Calculated properties

DFT-PBEsol predicts that PbZn4SeTe4 (space group No. 160) has a volume of 29.5 Å³/atom.
PET-MAD-S 1.6 (machine-learned potential) predicts that LaScF6 (space group No. 10) has a volume of 14.8 Å³/atom.
MACE-MPA-0 (machine-learned potential) predicts that GaAl5P6 (space group Pmm2) has a volume of 20.7 Å³/atom.
CHGNet 0.3.0 (machine-learned potential) gives MoW2N3 (space group No. 139) (external pressure of 6 GPa) a volume of 10.4 Å³/atom.